At the revPBE+D3(BJ) level, Sb incorporated on the Ge sublattice (Sb_Ge) in Na₂GeO₃ (Cmc2₁) (1 out of 6) shows a cell spin magnetic moment of 1 μB and a maximum spin magnetic moment on a single atom of 0.178 μB. According to LDA, Sb incorporated on the Mg sublattice (Sb_Mg) in rutile MgF₂ (P4₂/mnm) (+1.5% biaxial strain in the (001) plane, 1/8 doping) has a cell spin magnetic moment of 1 μB and a maximum spin magnetic moment on a single atom of 0.338 μB.